{"formula": "H-terminated Si(110) (one H per top-layer Si atom)", "case": "reaction Si-H* + Ru(tmm)(CO)3 → Si-Ru(CO)3(tmm·H)* (Ru(tmm)(CO)3 = tricarbonyl(trimethylenemethane)ruthenium), A = 1.25 nm² per cell", "xc": "r²SCAN+rVV10", "remark": "not checked against measurements", "reaction energy with the products still adsorbed, referenced to the separated reactants [eV]": 0.24}
{"formula": "amorphous HfO2 with 6.7 OH per nm²", "case": "reaction Si2H6 → SiH2(SiH3)* + H*, 1.19 nm² cell", "xc": "ωB97M-V//r²SCAN+rVV10", "remark": "not checked against measurements; one patch of a glass that a learned potential made; other bonds change too", "ΔEr for forming the adsorbed products from the non-interacting reactants, with the surface annealed [eV]": -0.13}
{"formula": "clean (100)-oriented TiN surface", "case": "reaction Si2Cl6 → Si(SiCl3)Cl2* + Cl* at a full inhibitor layer of aniline (bound by aniline → C6H6N* + ½ H2; 4.5 per nm²), A = 1.78 nm² per cell", "xc": "optB88-vdW//r²SCAN+rVV10", "remark": "not checked against measurements", "reaction energy with the products still adsorbed, referenced to the separated reactants [eV]": 0.78}
{"formula": "clean (0001) surface of cobalt", "case": "reaction C4H9S* + H2 → BuSH + H* at a full inhibitor layer of butanethiol (bound by BuSH → C4H9S* + ½ H2; 6.1 per nm²), A = 1.47 nm² per cell", "xc": "rev-vdW-DF2//r²SCAN+rVV10", "remark": "r2SCAN+rVV10 missed its lab check on layers' densities and losses", "reaction energy with the products still adsorbed, referenced to the separated reactants [eV]": 0.50, "ΔE_rxn (separated reactants → separated products) [eV]": 1.60, "energy of desorption of the volatile product [eV]": 1.11}
{"formula": "clean (110) surface of tungsten", "case": "reaction MoO2Cl2 → MoOCl2* + O* at a full inhibitor layer of butanethiol (bound by BuSH → C4H9S* + ½ H2; 6.1 per nm²), less one molecule per cell,, A = 1.48 nm² per cell", "xc": "rev-vdW-DF2//r²SCAN+rVV10", "remark": "not checked against measurements; the reference layer relaxed to a lower form", "reaction energy with the products still adsorbed, referenced to the separated reactants [eV]": -3.87}
{"formula": "clean (0001) surface of ruthenium", "case": "reaction CoCp2 → Co(C5H5)* + C5H5* (CoCp2 = bis(cyclopentadienyl)cobalt) at a full inhibitor layer of bis(dimethylamino)dimethylsilane (bound by SiMe2(NMe2)2 → SiC6H17N2* + ½ H2; 1.9 per nm²), A = 1.57 nm² per cell", "xc": "optB88-vdW//r²SCAN+rVV10", "remark": "not checked against measurements; the inhibitors move aside, over an unknown barrier", "reaction energy with the products still adsorbed, referenced to the separated reactants [eV]": 0.33}
{"formula": "amorphous MoO3 with 4.1 OH per nm² (a model of molybdenum's native oxide), carrying the product of O-H* + Mo(NtBu)2(NMe2)2 → O-Mo(NtBu)2(NMe2)* + HNMe2", "case": "reaction Mo(NtBu)2(NMe2)* + H2 → MoH(NtBu)2* + HNMe2, A = 1.46 nm² per cell", "xc": "optB88-vdW//r²SCAN+rVV10", "remark": "not checked against measurements; one patch of a glass that a learned potential made", "ΔE_rxn (separated reactants → separated products) [eV]": 1.10}
{"formula": "clean (111) surface of copper", "case": "reaction Hf(MeCp)2Me2 → Hf(MeCp)2Me* + Me* (Hf(MeCp)2Me2 = dimethylbis(methylcyclopentadienyl)hafnium) at a full inhibitor layer of aniline (bound by aniline → C6H6N* + ½ H2; 5.4 per nm²), A = 1.48 nm² per cell", "xc": "r²SCAN+rVV10", "remark": "not checked against measurements; a surface atom is drawn up, over an unknown barrier", "reaction energy with the products still adsorbed, referenced to the separated reactants [eV]": 2.16}
{"formula": "clean (110) surface of molybdenum", "case": "reaction [C4H11O3Si]H* + MoCl5 → [C4H11O3Si]MoCl4* + HCl at a full inhibitor layer of butyltrihydroxysilane (bound by Si(nBu)(OH)3 → SiC4H11O3* + ½ H2; 5.2 per nm²), A = 1.54 nm² per cell", "xc": "optB88-vdW//r²SCAN+rVV10", "remark": "not checked against measurements; a product has no bond to the surface, and might desorb; the reference layer relaxed to a lower form", "ΔE_rxn (separated reactants → separated products) [eV]": -0.50}
{"formula": "amorphous SiO2 with 4.1 OH per nm²", "case": "reaction [C6H5O3P]H* + HfCl4 → [C6H5O3P]HfCl3* + HCl at a full inhibitor layer of phenylphosphonic acid (bound by PhPO3H2 + OH* → PC6H6O3* + H2O; 3.4 per nm²), less one molecule per cell,, 1.45 nm² cell", "xc": "ωB97M-V//r²SCAN+rVV10", "remark": "not checked against measurements; one patch of a glass that a learned potential made; the slab has a lower form", "ΔE_rxn (separated reactants → separated products) [eV]": -1.42}
{"formula": "amorphous RuO₂ film on Ru(0001) bearing 3.8 OH/nm² (model of the native oxide on Ru)", "case": "reaction C4H9S* + H2O → BuSH + OH* at a full inhibitor layer of butanethiol (bound by BuSH + OH* → C4H9S* + H2O; 3.8 per nm²), A = 1.57 nm² per cell", "xc": "optB88-vdW//r²SCAN+rVV10", "remark": "r2SCAN+rVV10 missed its lab check on layers' densities and losses; its electronic state is in doubt; one patch of a glass that a learned potential made", "reaction energy with the products still adsorbed, referenced to the separated reactants [eV]": 0.92, "ΔE_rxn (separated reactants → separated products) [eV]": 1.68, "energy of desorption of the volatile product [eV]": 0.77}
{"formula": "non-crystalline Si₃N₄ with 4.3 surface NH₂ and 4.3 surface NH per square nanometer", "case": "reaction [C2H5S2]* + Ru(tmm)(CO)3 → [C2H5S2]Ru(tmm)(CO)2* + CO (Ru(tmm)(CO)3 = tricarbonyl(trimethylenemethane)ruthenium) at a full inhibitor layer of 1,2-ethanedithiol (bound by ethanedithiol + NH2* → C2H5S2* + NH3; 3.4 per nm²), less one molecule per cell,, A = 1.16 nm² per cell", "xc": "optB88-vdW//r²SCAN+rVV10", "remark": "not checked against measurements; its edge-sharing tetrahedra may be unusually reactive; one patch of a glass that a learned potential made; the reference layer relaxed to a lower form; the slab has a lower form", "reaction energy with the products still adsorbed, referenced to the separated reactants [eV]": 0.16, "ΔE_rxn (separated reactants → separated products) [eV]": 0.34}
{"formula": "amorphous WO3 with 4.1 OH per nm² (a model of tungsten's native oxide), carrying the product of O-H* + Ru(EtCp)(NC4H4) → O-Ru(EtCp)* + pyrrole", "case": "reaction Ru(EtCp)* + H2 → RuH* + EtCpH, A = 1.46 nm² per cell", "xc": "rev-vdW-DF2//r²SCAN+rVV10", "remark": "not checked against measurements; a structure isn't fully relaxed; one patch of a glass that a learned potential made; the reference surface relaxed to a lower form", "ΔE_rxn (separated reactants → separated products) [eV]": 3.68, "energy of desorption of the volatile product [eV]": 3.39}
{"formula": "Ge(100)-(2×1), with one H on each dimer atom", "case": "reaction aniline → NHPh* + H* (by N-H scission), 1.28 nm² cell", "xc": "ωB97M-V//r²SCAN+rVV10", "remark": "not checked against measurements", "ΔEr for forming the adsorbed products from the non-interacting reactants, with the surface annealed [eV]": -0.11}
{"formula": "hydroxylated rutile SnO₂(110), with 4.7 terminal OH and 4.7 bridging OH per nm²", "case": "reaction O-[C3H9Si]* + Ru(EtCp)2 → O-Ru(EtCp)* + [C3H9Si]EtCp (Ru(EtCp)2 = bis(ethylcyclopentadienyl)ruthenium) at a full inhibitor layer of (dimethylamino)trimethylsilane (bound by SiMe3(NMe2) + H* → SiC3H9* + C2H7N; 2.3 per nm²), less one molecule per cell,, A = 1.29 nm² per cell", "xc": "optB88-vdW//r²SCAN+rVV10", "remark": "not checked against measurements; a product has no bond to the surface, and might desorb; may be too low, as electrons probably enter the slab's coarsely sampled conduction band; other bonds change too; sensitive to the slab's thickness", "ΔE_rxn (separated reactants → separated products) [eV]": 3.80}
{"formula": "native oxide of Co metal (wurtzite CoO(0001) model, 5.7 bridging OH groups per nm²)", "case": "reaction MoO2Br2 → MoO2Br* + Br* (with one of the surface's O pulled off it and onto the Mo in the product's settled form), A = 1.40 nm² per cell", "xc": "rev-vdW-DF2//r²SCAN+rVV10", "remark": "not checked against measurements; other bonds change too; this method nearly closes the oxide's gap", "ΔEr for forming the adsorbed products from the non-interacting reactants, with the surface annealed [eV]": -2.91}